When Hf on La's site next to interstitial O in hexagonal La2O3 (P-3m1) (charge +2, spin 1/2, about C1 symmetry, nucleus: La with 7 O at 2.32 to 2.73 Å, 2.65 Å from the atom with the most spin) is calculated with r2SCAN on HSE06 geometries (remark: the isotropic part lacks core polarization), the isotropic HFCC for lanthanum-139 is 16.8 MHz and the anisotropic HF constant b of ¹³⁹La (defined by A∥ = a + 2b) is 19.5 MHz.